Computed values

When an In atom (bonded to 5 O at 2.06 to 2.25 Å) in amorphous In2O3 (a-In2O3) (pristine structure from quench run 3) is calculated with LAK on r2SCAN geometries (remark: such values missed their lab check, which had only other elements; a learned potential made the glass), the ¹¹⁵In quadrupole coupling C_Q (eQV_zz/h) is 294 MHz.

When an In atom (bonded to 5 O; 3.52 Å from the defect) at an O vacancy holding one H (charge -1; as H on metal; the missing O was bonded to 3 In; nearest metals In at 1.5 Å, In at 2.2 Å, Ga at 2.5 Å, In at 2.7 Å and In at 3.5 Å) in amorphous InGaZnO_x (In/Ga/Zn molar ratio 3/1/2) is calculated with HSE06 on r2SCAN geometries (remark: such values missed their lab check, which had only other elements; a learned potential made the glass; it may ionize in a larger cell; metals trap two of the electrons, and in HSE06 such forms are almost never as stable as charge +1; includes a lasting rearrangement of the glass), the ¹¹⁵In quadrupole coupling C_Q (eQV_zz/h) is -182 MHz.

When an In atom (bonded to 6 O; 3.64 Å from the defect) at interstitial H (charge -1; as H on metal; nearest metals Zn at 1.7 Å, In at 1.9 Å, Zn at 3.0 Å, Ga at 3.3 Å and Ga at 3.5 Å) in amorphous InGaZnO4 with a low mass density of 5.53 g cm⁻³ is calculated with HSE06 on r2SCAN geometries (remark: such values missed their lab check, which had only other elements; a learned potential made the glass; usually not the lowest form at this charge), the ¹¹⁵In quadrupole coupling C_Q (eQV_zz/h) is 254 MHz.

We ran LAK on r2SCAN geometries on an In atom (bonded to 5 O; 2.50 Å from the defect) at an O vacancy (charge +2; the missing O was bonded to 4 In; nearest metals In at 2.1 Å, In at 2.2 Å, In at 2.5 Å, In at 2.7 Å and Ga at 3.7 Å) in amorphous indium gallium oxide with an atomic In:Ga ratio of 1:1 (remark: such values missed their lab check, which had only other elements; a learned potential made the glass; the sign means little, as η is near 1) and found that its ¹¹⁵In quadrupole coupling C_Q (eQV_zz/h) is 211 MHz.